First-principles data

| formula | case | method | remark | result |
|---|---|---|---|---|
| substitutional Ti at the Si site near the interface between SiO₂ and the polar faces of 4H-SiC | 1.3 Å deep in 4H-SiC from interface 2, SiO₂ on the (000-1) C face, 4-fold C-coordinated site | r2SCAN meta-GGA | one site in one model | effective Hubbard correlation energy U of the defect at charge 0 2.84 eV |
| Ga-site vacancy close to the SiO₂/GaN(1-100) interface | 3.4 Å into the GaN from interface 2, site bonded to 4 N | TASK | one site in one model; the defect moves or rebonds away from this site; a broken-symmetry spin state; the same calculation in HSE06 missed its lab check | effective Hubbard correlation energy U of the defect at charge +2 -1.59 eV; effective Hubbard correlation energy U of the defect at charge +1 0.36 eV |
| N interstitial near the SiO₂/Si₃N₄ interface | defect bonded to 1 N and 1 Si at q = +1 and to 1 N and 2 Si at q = -1, located in amorphous Si₃N₄ 1.3 Å from interface 1 | HSE06 hybrid DFT | one site in one model; this method missed its lab check | effective Hubbard correlation energy U of the defect at charge 0 1.98 eV |
| Ga vacancy point defect near the junction of GaN(0001) and Al₀.₂₅Ga₀.₇₅N lattice-coherent with it in the plane | Al₀.₂₅Ga₀.₇₅N side of interface 2, which is the N-polar (000-1) face of GaN, 1.0 Å in, 4 N nearest neighbours | r2SCAN meta-GGA | one site in one model; the defect moves or rebonds away from this site; a broken-symmetry spin state; the same calculation in HSE06 missed its lab check | effective Hubbard correlation energy U of the defect at charge +1 0.35 eV |
| Ga-site vacancy close to the Al₂SiO₅/GaN(0001) interface | 6.1 Å into the GaN from interface 1 (Ga-face (0001) GaN against Al₂SiO₅), site bonded to 4 N | HISS | one site in one model; the defect moves or rebonds away from this site; not converged with the cell's size; the same calculation in HSE06 missed its lab check | effective Hubbard correlation energy U of the defect at charge +3 0.84 eV |
| interstitial H near the interface of orthorhombic Hf0.5Zr0.5O2(100) on amorphous Al2O3 | 1.4 Å into the amorphous Al2O3 from interface 1, bonded to 1 O at charge +1, bonded to 1 Hf + 1 Zr at charge -1 | HISS | one site in one model; the H stays a proton, with its electrons on the stack's own atoms; its depth differs with its charge; the same calculation in HSE06 missed its lab check | effective Hubbard correlation energy U of the defect at charge 0 -2.11 eV |
| N-vacancy defect near the interface between Si₃N₄ and GaN(1-100) | 4.4 Å into the GaN from interface 2, site bonded to 4 Ga | HISS | one site in one model; the same calculation in HSE06 missed its lab check | effective Hubbard correlation energy U of the defect at charge 0 0.08 eV |
| Si on Hf's site near the interface of monoclinic HfO2(001) on amorphous SiO2 | 3.9 Å into the monoclinic HfO2 from interface 1, at a site bonded to 7 O | HSE06 hybrid DFT | one site in one model; includes a wider rearrangement of the stack; this method missed its lab check | effective Hubbard correlation energy U of the defect at charge 0 3.56 eV |
| Si vacancy near the Si₄O₅N₂/Si(001) interface | depth 0.6 Å in Si (interface 2), 2 O + 2 Si coordination | HSE06 hybrid DFT | one site in one model; includes a wider rearrangement of the stack; the carrier is trapped on other atoms nearby; its rebonding leaves an atom further out short of a bond; this method missed its lab check | effective Hubbard correlation energy U of the defect at charge +1 -0.41 eV |